DFT results

- BaAg₃P₂O₈ [C2/m, no. 12]: HSE band gap by HSE06 1.79 eV